Simulation summary

According to r2SCAN, GeLa₆Ni₂ (space group Immm) has an atomic volume of 28.6 Å³ per atom. According to r2SCAN+U+rVV10, Tl2CaMnBr6 (space group R-3) has an EFG tensor eigenvalue Vzz for Mn of 0.40 ×10²¹ V/m², an asymmetry parameter of the electric field gradient at Mn of 0.00, a Mn NQCC (absolute value) of 3.15 MHz, a Mn NQR frequency ν_NQR (highest line) of 0.946 MHz, an EFG tensor eigenvalue Vzz for Br of 12.1 ×10²¹ V/m² and an asymmetry parameter of the electric field gradient at Br of 0.07.